MgSiBP₃ [No. 9] by r2SCAN meta-GGA → ΔHf -0.4 eV per atom
NaLi2BaYCd2Sb4 [P21/m], temperature: 600, bands: hse06, carriers: electrons, doping: 19 by perturbation theory (r²SCAN) → high-frequency dielectric constant ε∞ used in the AMSET calculation 12.7
La₂FeMoO₆ [No. 14] by r²SCAN+U → site magnetic moment (max.) 3.96 Bohr magnetons, saturation magnetisation μ_0M_s 0.18 T, energy by which FM order is favored over the best competing order -116 meV per magnetic atom
PbGeS₂ [No. 14] by r²SCAN+rVV10 → shear modulus 18 GPa, Young's modulus E 47 GPa
Mg₂Hf₃TiCo₂Ni₄Sb₆ [No. 156] by r2SCAN meta-GGA → ΔHf -0.6 eV per atom
LuScAl₂O₆ [No. 31] by r2SCAN meta-GGA → D_calc 6.39 g/cm3, cohesive energy 6.84 eV per atom
Cs₂LiTaO₄ [No. 36] by r²SCANh → ΔHf -2.5 eV per atom
Ag2In2TiS4 [P42/mcm] by r²SCAN+rVV10 → mean atomic volume 25 Å³/atom
(110)-oriented hafnium titanate surface [No. 141] by r2SCAN meta-GGA → surface energy 0.9 J/m2
(103)-oriented Y₄BiO₄Te surface [No. 123] by r2SCAN meta-GGA → surface energy 0.8 J/m2
CuBeAuSiTe₄ [No. 82] by HSE06+D3 → calculated smallest direct gap 1.60 eV, D_calc 6.73 g/cm3, formation energy with respect to competing phases 23 meV/atom
(2-10)-oriented K₂Ba₇(O₂)₈ surface [No. 2] by r2SCAN meta-GGA → surface energy 0.4 J/m2